rev-vdW-DF2 run on β-Si3N4(0001) with 6.0 NH2/nm² and 6.0 NH/nm², band of the bend of NH bonded to two Si (mixed with the torsion of NH2 bonded to Si; the 4th highest in wavenumber of 4 such; one mode per cell) at the reacting site before the step N-HfCl3* + NH3 → N-HfCl2(NH2)* + HCl (earlier: HfCl4 binds at N-H and loses Cl as HCl), 1.5 nm² cell (remark: such values missed their lab check in r2SCAN+rVV10) finished: harmonic normal-mode frequency = 679 1/cm
HSE06-D3(BJ)//r²SCAN+rVV10 run on F-covered amorphous HfO2 (6.7 F atoms/nm²), reaction Hf(CH3)3* + F* → Hf vacancy + HfF(CH3)3(g) at a top Hf atom (originally bonded to 5 F and 1 O), 1.19 nm² cell (remark: not checked against measurements; one patch of a glass that a learned potential made; the surface is metastable, as it has a lower form) finished: energy to desorb the etch product = 3.49 eV
harmonic transition-state theory on optB88-vdW//rev-vdW-DF2 run on reaction C2* → 2 C* on Si/Ti-terminated C54-TiSi2(131) (axes a < b < c) (remark: the same calculation in rev-vdW-DF2 missed its lab check on barriers; the saddle has no imaginary mode on a rigid slab; the surface itself rearranges; a much lower path may exist) finished: log10(kf/s⁻¹) at 200 °C = -2.4, log10(kf/s⁻¹) at 300 °C = 0.3, log10(kf/s⁻¹) at 400 °C = 2.2
r2SCAN run on H_i in amorphous InGaZnO4 with a low mass density of 5.53 g/cm³, mean over samples, Fermi level at the conduction band minimum, against ½H2 (remark: a learned potential made the glass; not checked against measurements) finished: minimum formation energy among the sites for charge +1 = -1.18 eV, formation energy at the energetically preferred site for net charge -1, taking only the hydride form for the -1 state = 0.60 eV
rev-vdW-DF2 on r²SCAN+rVV10 geometries run on SiO2 (amorphous, low density), one NH3 molecule (remark: not checked against measurements; the glass is a bond-switching model) finished: E_sol (most stable site, vs. free gas, < 0 if bound, median of 5 cells) = -0.73 eV
PBE0-D3(BJ)//ωB97X-D3(BJ) run on gas-phase dissociation Sn(O)Me → SnO + CH3 (remark: not checked against measurements) finished: bond dissociation energy (BDE) at 0 K = 0.73 eV
r2SCAN run on amorphous In-Ga oxide (In:Ga = 1:5), O atom (bonded to 3 Ga; 3.61 Å from the defect) at an O vacancy holding one H (charge -1; as H on metal; the missing O was bonded to 3 Ga; nearest metals Ga at 1.9 Å, Ga at 2.0 Å, Ga at 2.6 Å, Ga at 3.2 Å and Ga at 3.4 Å) (remark: not checked against measurements; a learned potential made the glass; metals trap two of the electrons, and in HSE06 such forms are almost never as stable as charge +1; without the cell's charged background, about 0.2 eV higher per unit of positive charge; with the core hole its sign may differ) finished: initial-state O 1s core-level shift (CLS) from the mean O binding energy in the defect-free film = -0.34 eV, defect-induced initial-state shift in the O 1s binding energy of the same atom = -0.07 eV
HISS run on diamond-cubic Ge, S substitutional, net spin 1 μB at charge +1 and 0 μB at charge 0 (remark: it has rearranged away from the named sites; one vibration describes it poorly; such barriers missed their lab check, and real ones can be far lower) finished: height of the crossing point above the initial-state minimum in the configuration coordinate diagram, hole capture at q = 0 = 0.00 eV
DLPNO-CCSD(T)/CBS//B3LYP-D4 plus ωB97M-V/SMD solvation run on Si–N bond cleavage in Si(NH2)3-NHBH2 (a cluster model of SiBN) by OH⁻ in aqueous solution, 3 further explicit waters, etchant at 1 mol/L, associative path (remark: this method missed its lab check) finished: reactant-complex free energy at 25 °C, referenced to the free reactants = 31.6 kJ/mol, G(TS1) − G(separated reactants) for Si–O bond formation with H transfer at 25 °C = 72.0 kJ/mol, ΔGIM relative to the sum of the isolated reactants (adduct intermediate, T = 25 °C) = 27.5 kJ/mol, Gibbs free energy ΔG at 25 °C of the second transition state, in which the Si–N bond breaks and H is transferred, referenced to infinitely separated reactants = 68.7 kJ/mol, ΔGPC relative to isolated reactants (T = 25 °C) = -37.9 kJ/mol
CCSD(T)//ωB97X-D3(BJ) run on gas-phase dipolar dissociation e⁻ + AlCl3(CO) → AlCl3⁻ + CO⁺ + e⁻ (remark: not checked against measurements) finished: thermodynamic threshold energy at 0 K = 13.14 eV
r2SCAN run on amorphous In-Ga-Zn oxide (In:Ga:Zn = 2:2:1), O atom (bonded to 2 In and 1 Ga; 3.72 Å from the defect) at interstitial H (charge -1; as a hydroxyl; nearest metals In at 2.6 Å, In at 2.6 Å, In at 2.7 Å, Ga at 2.8 Å and In at 2.8 Å) (remark: not checked against measurements; a learned potential made the glass; it may ionize in a larger cell; metals trap two of the electrons, and in HSE06 such forms are almost never as stable as charge +1; without the cell's charged background, about 0.2 eV higher per unit of positive charge; with the core hole its sign may differ) finished: initial-state O 1s core-level shift (CLS) from the mean O binding energy in the defect-free film = 0.25 eV, defect-induced initial-state shift in the O 1s binding energy of the same atom = -0.03 eV
ωB97M-V//ωB97X-D3(BJ) run on TeI + I channel of gas-phase TeI2 dissociation (remark: not checked against measurements) finished: bond dissociation energy (BDE) at 0 K = 1.39 eV
r²SCAN+rVV10 run on nonpolar orthorhombic Pbcn polymorph of HfO2 at an Ti cation fraction of 25%, stress-free, one quasi-random Hf24Ti8O64 cell (remark: not checked against measurements) finished: energy difference from the polar Pca2_1 phase, E − E(Pca2_1) = -15.7 meV per formula unit
HSE06 on r²SCAN geometries run on amorphous In-Ga-Zn oxide (In:Ga:Zn = 5:1:3), O atom (bonded to 3 In and 1 Zn; 3.02 Å from the defect) at an O vacancy (charge +2; the missing O was bonded to 3 In; nearest metals In at 2.1 Å, In at 2.4 Å, In at 2.5 Å, Ga at 3.1 Å and Zn at 3.5 Å) (remark: such values missed their lab check; a learned potential made the glass) finished: electric quadrupole coupling constant C_Q of the O-17 nucleus = 4.02 MHz
ωB97M-V/SMD//B3LYP-D4 run on aqueous Ge–H oxidation reaction between CH3C(O)OOH and the GeH(GeH3)(OH)-H cluster model of Ge, 3 further explicit waters, etchant at 1 mol/L, one-step oxidation (remark: this method missed its lab check; B3LYP-D4 and ωB97M-V disagree, so the saddle may be misplaced; probably too high, as this functional overestimates saddles with a long O-O bond; ωB97M-V's barriers for Ge and SiGe are far above those from measured etch rates) finished: in vacuo electronic energy contribution to the free energy of activation at 25 °C = 70.5 kJ/mol, solvation part of ΔG_act (continuum model, T = 25 °C) = 6.5 kJ/mol, zero-point correction to the Gibbs free energy barrier at 25 °C = -2.2 kJ/mol, ΔH_therm contribution to ΔG‡(25 °C) = 1.4 kJ/mol, −TΔ‡S (25 °C) = 48.0 kJ/mol
scalar-relativistic ωB97M-V run on O + Hg system (two neutral atoms in free space), lowest electronic state found, relative to the separate atoms (remark: not checked against measurements) finished: interatomic potential at 0.2 Å = 10009.0 eV, interatomic potential at 0.25 Å = 6207.6 eV, interatomic potential at 0.3 Å = 4014.1 eV, interatomic potential at 0.35 Å = 2694.1 eV, interatomic potential at 0.4 Å = 1880.6 eV, interatomic potential at 0.45 Å = 1352.3 eV
scalar-relativistic CCSD(T) run on P + Te system (two neutral atoms in free space), lowest electronic state found, head-on collision, by centre-of-mass energy (remark: not checked against measurements) finished: minimum internuclear distance at a collision energy of 1 eV = 1.813 Å, minimum internuclear distance at a collision energy of 3 eV = 1.740 Å, minimum internuclear distance at a collision energy of 10 eV = 1.590 Å, minimum internuclear distance at a collision energy of 30 eV = 1.377 Å, minimum internuclear distance at a collision energy of 100 eV = 1.076 Å, minimum internuclear distance at a collision energy of 300 eV = 0.814 Å
r²SCAN-D4/SMD//B3LYP-D4 run on the aqueous oxidation of the Ge-Si bond of Ge(SiH3)(OH)2-SiH3 (a cluster model of SiGe) by H2O2 with HCl, 3 further explicit waters, etchant at 1 mol/L, its parts already together, an alternative to the lowest path found, multistep oxidation (remark: this method missed its lab check; ωB97M-V's barriers for Ge and SiGe are far above those from measured etch rates) finished: free energy of activation ΔG_act (25 °C, max. rise from reactants or any prior minimum) = 77.3 kJ/mol
LAK ΔSCF on r²SCAN geometries run on amorphous In-Ga-Zn oxide (In:Ga:Zn = 1:2:1), In atom (with a share of the trapped electrons; neighbours O at 2.17, 2.22, 2.35 and 2.37 Å; nearest metal Ga at 2.65 Å; 4.55 Å from the defect) at interstitial H (charge -1; as a hydroxyl; nearest metals Ga at 2.3 Å, Zn at 2.3 Å, In at 2.6 Å, Ga at 2.8 Å and Ga at 3.0 Å) (remark: not checked against measurements; a learned potential made the glass; it may ionize in a larger cell; metals trap two of the electrons, and in HSE06 such forms are almost never as stable as charge +1; without the cell's charged background, about 0.2 eV higher per unit of positive charge) finished: In 3d core-level shift (CLS) from the mean In binding energy in the pristine film = -0.66 eV
r²SCAN+rVV10 run on fluorinated β-Ga2O3(010), with 11.6 F per nm², ligand transfer F* + HCOOH → HCOO* + HF, which hands HCOO to a top Ga atom (originally bonded to 3 F and 2 O), 1.37 nm² cell (remark: this method missed its lab check on barriers; a lower path may exist; the barrier may be largely the molecule's release from another site; the saddle may be that of another motion; the surface is metastable, as it has a lower form) finished: activation barrier relative to the adsorbed state = 1.11 eV, energy of the transition state relative to the isolated reactants = -0.57 eV, reverse barrier from the adsorbed products = 1.11 eV
ωB97M-V//r²SCAN+rVV10 run on hydrogen-covered silicon (001) 2×1 surface, reaction H* + H* → H2(g) (recombinative desorption) at the two atoms of one dimer (Ge-H and Ge-H), 2.36 nm² cell (remark: r2SCAN+rVV10 missed its lab check on barriers) finished: ΔE‡ = 2.60 eV, reverse barrier from the adsorbed products = 1.02 eV
harmonic transition-state theory on optB88-vdW//rev-vdW-DF2 run on reaction Ir(acac)(CO)2* + H* → Ir(CO)2* + Hacac* on Si-terminated IrSi(011) (axes b < a < c), Hacac: acetylacetone (enol), acac: acetylacetonate (remark: the same calculation in rev-vdW-DF2 missed its lab check on barriers; only an estimate, as no saddle converged) finished: 200 °C forward rate constant per site at unit coverages, log10(k/s⁻¹) = 0.9, 300 °C forward rate constant per site at unit coverages, log10(k/s⁻¹) = 3.2, 400 °C forward rate constant per site at unit coverages, log10(k/s⁻¹) = 4.8, log10(k_rev/s⁻¹) at 300 °C, per site at unit coverages = -3.0
r²SCAN + T-matrix and Boltzmann transport run on 4H-SiC, Ba replacing Si, 4H polytype, quasi-cubic (k) Si site, charge -2, no free-carrier scattering, averaged over directions (remark: this method missed its lab check on dopants that give free carriers; the defect's scattering is probably a little low) finished: defect density required to reduce the lattice thermal conductivity by 10% at room temperature = 1.6e+18 per cm³, defect density required to reduce the lattice thermal conductivity by 50% at room temperature = 2.9e+19 per cm³
PBE0-D3(BJ) run on gaseous Sb(iPr)3 finished: μ = 1.07 D, HOMO level = -6.08 eV, calculated HOMO–LUMO gap = 5.87 eV, zero-point energy (ZPE) = 735.8 kJ/mol, S°(298 K) = 514 J/(mol K), calculated harmonic wavenumber of the strongest IR absorption band = 3022 1/cm
transition-state theory on r²SCAN+rVV10 run on clean (010) surface of orthorhombic NiSi (Pnma, b < a and b < c), reaction SiMe3(NMe2) → C5H14NSi* + H* (by C-H scission; SiMe3(NMe2) = (dimethylamino)trimethylsilane), 1.13 nm² cell, gas at 10 Pa (remark: this method missed its lab check on sticking probabilities; the slab has a lower form; with estimated vibrations) finished: Arrhenius parameter Ea for the rate constant from the adsorbed state at 250 °C = 0.91 eV, lg(A/s⁻¹) for the forward reaction of the adsorbed reactant, T = 250 °C = 12.3, log10(k/s⁻¹) from the adsorbed state at 250 °C = 3.6, decadic logarithm of the reverse reaction rate constant, k in s⁻¹, at 250 °C = 7.3, base-10 logarithm of the reactive sticking coefficient, 250 °C = -1.6
optB88-vdW//r²SCAN+rVV10 run on clean copper (111) surface, reaction HfCp(NMe2)3 → C11H22HfN3* + H* (by C-H scission; HfCp(NMe2)3 = (cyclopentadienyl)tris(dimethylamido)hafnium) at a full inhibitor layer of 1-octanethiol (bound by OctSH → C8H17S* + ½ H2; 6.1 per nm²), less one molecule per cell,, 1.48 nm² cell (remark: not checked against measurements; a lower path may exist; a surface atom is drawn up, over an unknown barrier; from a constrained structure, not a true saddle) finished: apparent barrier (transition state vs. separated reactants) = 4.71 eV, activation energy from the adsorbed state = 5.52 eV, change in transition-state energy due to the inhibitor (inhibited − uninhibited, most favorable site on each) = 5.24 eV
BEEF-vdW on rescaled rev-vdW-DF2 geometries run on In in place of one Rh atom 0.8 Å below the Si-terminated MnP-type RhSi(011) surface, axes b < a < c, In relaxes off the site (remark: the same calculation in rev-vdW-DF2 missed its lab check on pure metals; reference state: a whole plane shifted sideways, so it may depend on the slab's size) finished: segregation energy ΔE_seg referenced to a like site 3.3 Å beneath the surface (negative values favour this site) = -1.24 eV
PBE0-D3(BJ) run on gas-phase reaction AlMe2(acac) → AlMe(acac) + Me, acac: acetylacetonato finished: initial-state Al-C bond length for the ligand that is lost = 1.955 Å, cumulative Wiberg-Mayer bond order of the leaving ligand to the remaining fragment = 0.78, relaxed force constant of the cleaved bond, before cleavage = 228 N/m, QTAIM charge of the leaving ligand in the reactant = -0.77 e, electronic dissociation energy to unrelaxed fragments = 407 kJ/mol
rev-vdW-DF2 run on SiHCl2 adsorbed on Ru(0001) (remark: this method missed its lab check) finished: formation energy taking HCl(g), SiH4(g) and H2(g) as reference states = -4.02 eV
r2SCAN run on amorphous In-Ga-Zn oxide (In:Ga:Zn = 4:2:3), Ga atom (neighbours O at 1.81, 1.87 and 1.91 Å; nearest metal Zn at 2.95 Å; 1.91 Å from the defect) with the most spin in its sphere at an O vacancy (charge +1; the missing O was bonded to 1 In, 1 Ga and 1 Zn; nearest metals Ga at 1.9 Å, Zn at 2.4 Å, In at 2.5 Å, Zn at 2.9 Å and In at 3.5 Å) (remark: not checked against measurements; a learned potential made the glass; it may ionize in a larger cell; this method's Ga and In couplings were 30 to 70% too small in two measured radicals; the isotropic part lacks core polarization; this form is never the stable one in HSE06) finished: Ga-69 isotropic HFCC = 2462 MHz, principal value of A(⁶⁹Ga) with the smallest magnitude = 2394 MHz, intermediate-magnitude ⁶⁹Ga A-tensor principal component = 2397 MHz, largest-magnitude principal value of the ⁶⁹Ga hyperfine tensor = 2596 MHz
scalar-relativistic r²SCAN run on N + Ca system (two neutral atoms in free space), lowest electronic state found, the interaction energy over the bare nuclei's repulsion (remark: not checked against measurements; the basis may hold a barely bound electron too tightly) finished: screening function Φ(R = 0.5 Å) = 0.0949
r²SCAN-D4//ωB97X-D3(BJ) run on GeI + O channel of gas-phase GeOI dissociation (remark: not checked against measurements) finished: bond dissociation energy (BDE) at 0 K = 4.38 eV